## amorphous Ga-Zn oxide (Ga:Zn = 5:1), Ga atom (bonded to 4 O; to 5 O without the defect; 3.33 Å from the defect) at interstitial H (charge +1; as a hydroxyl; nearest metals Ga at 2.4 Å, Ga at 2.5 Å, Ga at 2.5 Å, Zn at 3.0 Å and Ga at 3.1 Å)
HSE06 on r²SCAN geometries results
remark: such values missed their lab check; a learned potential made the glass
quadrupole interaction constant C_Q of the ⁷¹Ga nucleus: 8.9 MHz